First-principles data

r2SCAN run on hexagonal GaHoO3 [P6_3cm] finished: hydrostatic charge constant (d_h) = 0.0 pC/N, minimum principal strain per unit electric field along the polar axis = -0.2 pC/N, highest piezoelectric charge constant in shear = 0.7 pC/N, largest squared coupling factor of the thickness-shear mode = 0.1 %
time-dependent LDA run on Rh6HfSi3P [P-6m2] finished: main peak position of the TDDFT energy-loss function = 23.6 eV